formula	symmetry	system	method	atomic volume [Å³ per atom]
Ag2SiS3	Cmc21	-	MACE-MPA-0 (machine-learned potential)	22.1
TiRu2RhAl2	Cmmm	+2.4% uniaxial strain along [010]	HSE06	13.6
cubic GaCu₃	Pm3̄m	-	r2SCAN	12.1
Mg2SiGeO6	R3	-	PET-OMAD-S (machine-learned potential)	9.3